We ran LAK with a full core hole on r²SCAN geometries on an O atom (neighbours Zn at 1.98 Å (which has 4 O), Zn at 2.04 Å (4 O), In at 2.20 Å (6 O), In at 2.24 Å (5 O)) in amorphous InZnO_x (In/Zn = 1/3) (defect-free, quenched sample 6, 1 eV broadening, energy scale calibrated to ZnO's measured peak) (remark: such values missed their lab check; a learned potential made the glass) and found that its E_onset (O K-edge, σ = 0.25 Mb) is 531.64 eV, its centre of gravity of the oxygen K-edge X-ray absorption spectrum over 528–548 eV is 538.23 eV, its O K-edge XANES peak energy (peak 1 of 3) is 533.3 eV, its E_peak (O K-edge XAS, 2nd of 3 peaks) is 540.4 eV and its O K-edge XANES peak position (peak 3 of 3) is 542.9 eV.

When an O atom (neighbours In at 2.03 Å (which has 6 O), In at 2.07 Å (6 O), In at 2.13 Å (6 O)) in amorphous InZnO_x (In/Zn = 2/1) (defect-free, quenched sample 1, 1 eV broadening, energy scale calibrated to ZnO's measured peak) is calculated with LAK with a full core hole on r²SCAN geometries (remark: such values missed their lab check; a learned potential made the glass), the E_onset (O K-edge, σ = 0.25 Mb) is 531.22 eV, the centre of gravity of the oxygen K-edge X-ray absorption spectrum over 528–548 eV is 538.73 eV, the O K-edge XANES peak energy (peak 1 of 4) is 533.4 eV, the E_peak (O K-edge XAS, 2nd of 4 peaks) is 537.1 eV, the O K-edge XANES peak position (peak 3 of 4) is 538.7 eV and the photon energy of the 4th of 4 absorption maxima at the oxygen K edge is 541.4 eV.

We ran LAK with a full core hole on r²SCAN geometries on the mean spectrum of 8 random O atoms in Ga₂O₃ (amorphous) (defect-free, quenched sample 5, 1 eV broadening, energy scale calibrated to ZnO's measured peak) (remark: such values missed their lab check; a learned potential made the glass) and found that its E_onset (O K-edge, σ = 0.25 Mb) is 532.47 eV, its centre of gravity of the oxygen K-edge X-ray absorption spectrum over 528–548 eV is 538.95 eV and its O K-edge absorption peak energy (single peak) is 534.6 eV.

When an O atom (neighbours Zn at 1.97 Å (which has 4 O), In at 2.18 Å (5 O), In at 2.20 Å (6 O), In at 2.25 Å (6 O)) in amorphous indium gallium zinc oxide with an atomic ratio of In:Ga:Zn = 5:1:3 (defect-free, quenched sample 5, 1 eV broadening, energy scale calibrated to ZnO's measured peak) is calculated with r²SCAN with half a core hole (remark: such values missed their lab check; a learned potential made the glass), the E_onset (O K-edge, σ = 0.25 Mb) is 531.66 eV, the centre of gravity of the oxygen K-edge X-ray absorption spectrum over 528–548 eV is 538.35 eV, the O K-edge XANES peak energy (peak 1 of 3) is 534.0 eV, the E_peak (O K-edge XAS, 2nd of 3 peaks) is 537.9 eV and the O K-edge XANES peak position (peak 3 of 3) is 539.1 eV.

When an O atom (neighbours In at 2.14 Å (which has 5 O), In at 2.15 Å (4 O), In at 2.16 Å (4 O); 1.53 Å from the defect) at an O vacancy (charge +2; the missing O was bonded to 4 In; nearest metals In at 1.7 Å, In at 2.5 Å, In at 2.7 Å, In at 2.7 Å and Zn at 3.5 Å) in amorphous InZnO_x (In/Zn = 1/1) (1 eV broadening, energy scale calibrated to ZnO's measured peak) is calculated with r²SCAN with half a core hole (remark: such values missed their lab check; a learned potential made the glass; the structure isn't a minimum in HSE06), the E_onset (O K-edge, σ = 0.25 Mb) is 530.84 eV, the centre of gravity of the oxygen K-edge X-ray absorption spectrum over 528–548 eV is 537.94 eV, the O K-edge XANES peak energy (peak 1 of 3) is 532.4 eV, the E_peak (O K-edge XAS, 2nd of 3 peaks) is 537.5 eV and the O K-edge XANES peak position (peak 3 of 3) is 547.1 eV.

We ran r²SCAN with a full core hole on an O atom (neighbours Zn at 1.96 Å (which has 4 O), Zn at 1.97 Å (4 O), Zn at 2.02 Å (5 O), In at 2.14 Å (6 O)) in amorphous InZnO_x (In/Zn = 1/5) (defect-free, quenched sample 5, 1 eV broadening, energy scale calibrated to ZnO's measured peak) (remark: such values missed their lab check; a learned potential made the glass) and found that its E_onset (O K-edge, σ = 0.25 Mb) is 532.16 eV, its centre of gravity of the oxygen K-edge X-ray absorption spectrum over 528–548 eV is 538.64 eV, its O K-edge XANES peak energy (peak 1 of 3) is 534.9 eV, its E_peak (O K-edge XAS, 2nd of 3 peaks) is 537.4 eV and its O K-edge XANES peak position (peak 3 of 3) is 546.5 eV.

When an O atom (neighbours Ga at 1.86 Å (which has 4 O), In at 2.25 Å (4 O), Zn at 2.25 Å (4 O), In at 2.29 Å (6 O); 2.45 Å from the defect) at an O vacancy (charge 0; the missing O was bonded to 1 In, 1 Ga and 1 Zn; nearest metals Ga at 1.5 Å, In at 1.7 Å, Zn at 2.0 Å, Ga at 3.1 Å and Zn at 3.5 Å) in amorphous indium gallium zinc oxide with an atomic ratio of In:Ga:Zn = 2:1:1 (1 eV broadening, energy scale calibrated to ZnO's measured peak) is calculated with LAK with a full core hole on r²SCAN geometries (remark: such values missed their lab check; a learned potential made the glass), the E_onset (O K-edge, σ = 0.25 Mb) is 531.78 eV, the centre of gravity of the oxygen K-edge X-ray absorption spectrum over 528–548 eV is 538.15 eV, the O K-edge XANES peak energy (peak 1 of 2) is 533.6 eV and the E_peak (O K-edge XAS, 2nd of 2 peaks) is 542.3 eV.

When an O atom (neighbours Ga at 1.90 Å (which has 3 O), In at 2.10 Å (6 O), In at 2.17 Å (6 O); 2.13 Å from the defect) at an O vacancy (charge 0; the missing O was bonded to 1 In and 2 Ga; nearest metals Ga at 1.5 Å, Ga at 1.7 Å, In at 2.3 Å, In at 3.5 Å and In at 3.6 Å) in amorphous InGaO_x (In/Ga = 1/1) (1 eV broadening, energy scale calibrated to ZnO's measured peak) is calculated with LAK with a full core hole on r²SCAN geometries (remark: such values missed their lab check; a learned potential made the glass), the E_onset (O K-edge, σ = 0.25 Mb) is 530.99 eV, the centre of gravity of the oxygen K-edge X-ray absorption spectrum over 528–548 eV is 538.42 eV, the O K-edge XANES peak energy (peak 1 of 4) is 533.1 eV, the E_peak (O K-edge XAS, 2nd of 4 peaks) is 537.4 eV, the O K-edge XANES peak position (peak 3 of 4) is 539.7 eV and the photon energy of the 4th of 4 absorption maxima at the oxygen K edge is 545.4 eV.

We ran r²SCAN with a full core hole on an O atom (neighbours Ga at 1.85 Å (which has 5 O), Zn at 1.92 Å (4 O), In at 2.22 Å (6 O)) in a-InGaZnO₄ (cooling rate 3 K/ps) (defect-free, quenched sample 5, 1 eV broadening, energy scale calibrated to ZnO's measured peak) (remark: such values missed their lab check; a learned potential made the glass) and found that its E_onset (O K-edge, σ = 0.25 Mb) is 531.98 eV, its centre of gravity of the oxygen K-edge X-ray absorption spectrum over 528–548 eV is 538.30 eV, its O K-edge XANES peak energy (peak 1 of 3) is 534.1 eV, its E_peak (O K-edge XAS, 2nd of 3 peaks) is 536.7 eV and its O K-edge XANES peak position (peak 3 of 3) is 544.5 eV.

We ran r²SCAN with a full core hole on an O atom (neighbours Zn at 1.91 Å (which has 4 O), In at 2.13 Å (6 O), In at 2.21 Å (5 O), In at 2.50 Å (6 O)) in amorphous In-Ga-Zn oxide (In:Ga:Zn = 10:1:1) (defect-free, quenched sample 7, 1 eV broadening, energy scale calibrated to ZnO's measured peak) (remark: such values missed their lab check; a learned potential made the glass) and found that its E_onset (O K-edge, σ = 0.25 Mb) is 531.25 eV, its centre of gravity of the oxygen K-edge X-ray absorption spectrum over 528–548 eV is 538.26 eV, its O K-edge XANES peak energy (peak 1 of 2) is 533.3 eV and its E_peak (O K-edge XAS, 2nd of 2 peaks) is 538.9 eV.

We ran LAK with a full core hole on r²SCAN geometries on an O atom (neighbours Ga at 1.78 Å (which has 5 O), Ga at 1.78 Å (4 O); 3.88 Å from the defect) at an O vacancy (charge 0; the missing O was bonded to 2 In and 2 Ga; nearest metals Ga at 1.0 Å, Ga at 2.2 Å, In at 2.2 Å, In at 2.8 Å and Ga at 3.2 Å) in amorphous InGaO_x (In/Ga = 1/5) (1 eV broadening, energy scale calibrated to ZnO's measured peak) (remark: such values missed their lab check; a learned potential made the glass) and found that its E_onset (O K-edge, σ = 0.25 Mb) is 531.67 eV, its centre of gravity of the oxygen K-edge X-ray absorption spectrum over 528–548 eV is 538.45 eV, its O K-edge XANES peak energy (peak 1 of 3) is 533.4 eV, its E_peak (O K-edge XAS, 2nd of 3 peaks) is 537.7 eV and its O K-edge XANES peak position (peak 3 of 3) is 543.1 eV.

When an O atom (neighbours Ga at 1.85 Å (which has 4 O), Ga at 1.90 Å (5 O), In at 2.12 Å (6 O); 3.77 Å from the defect) at an O vacancy (charge +2; the missing O was bonded to 2 Ga and 1 Zn; nearest metals Zn at 2.0 Å, Ga at 2.4 Å, Ga at 3.0 Å, Zn at 3.5 Å and In at 3.6 Å) in amorphous In-Ga-Zn oxide (In:Ga:Zn = 1:4:1) (1 eV broadening, energy scale calibrated to ZnO's measured peak) is calculated with r²SCAN with a full core hole (remark: such values missed their lab check; a learned potential made the glass), the E_onset (O K-edge, σ = 0.25 Mb) is 532.17 eV, the centre of gravity of the oxygen K-edge X-ray absorption spectrum over 528–548 eV is 539.19 eV, the O K-edge XANES peak energy (peak 1 of 2) is 534.0 eV and the E_peak (O K-edge XAS, 2nd of 2 peaks) is 540.2 eV.

When an O atom (neighbours Ga at 1.86 Å (which has 4 O), Zn at 1.94 Å (4 O), In at 2.14 Å (5 O)) in amorphous In-Ga-Zn oxide (In:Ga:Zn = 1:3:2) (defect-free, quenched sample 5, 1 eV broadening, energy scale calibrated to ZnO's measured peak) is calculated with r²SCAN with half a core hole (remark: such values missed their lab check; a learned potential made the glass), the E_onset (O K-edge, σ = 0.25 Mb) is 531.93 eV, the centre of gravity of the oxygen K-edge X-ray absorption spectrum over 528–548 eV is 538.73 eV, the O K-edge XANES peak energy (peak 1 of 3) is 535.3 eV, the E_peak (O K-edge XAS, 2nd of 3 peaks) is 537.8 eV and the O K-edge XANES peak position (peak 3 of 3) is 543.6 eV.

We ran r²SCAN with half a core hole on an O atom (neighbours Ga at 1.85 Å (which has 4 O), Ga at 1.88 Å (5 O), Ga at 1.99 Å (5 O)) in amorphous indium gallium zinc oxide with an atomic ratio of In:Ga:Zn = 3:1:1 (defect-free, quenched sample 7, 1 eV broadening, energy scale calibrated to ZnO's measured peak) (remark: such values missed their lab check; a learned potential made the glass) and found that its E_onset (O K-edge, σ = 0.25 Mb) is 532.45 eV, its centre of gravity of the oxygen K-edge X-ray absorption spectrum over 528–548 eV is 539.31 eV, its O K-edge XANES peak energy (peak 1 of 2) is 535.2 eV and its E_peak (O K-edge XAS, 2nd of 2 peaks) is 540.9 eV.